{"compound": "EuZn2Ge2", "space_group": "I4/mmm, tetragonal", "system": "P = 0.5 GPa", "method": "DFT (PBE)", "largest local spin magnetic moment μ_spin [μ_B]": 6.561}
{"compound": "Ba2MnFeO6", "space_group": "P4/mmm, tetragonal", "method": "hybrid DFT (HSE06)", "largest local spin magnetic moment μ_spin [μ_B]": 3.501}